First-principles data

Ga4GeSb2Se in I-42m by r2SCAN -> magnetic moment per atom 0.00 Bohr magnetons per atom
K2NaGaP2 in Ibam by HSE06 -> magnetic moment per atom 0.00 Bohr magnetons per atom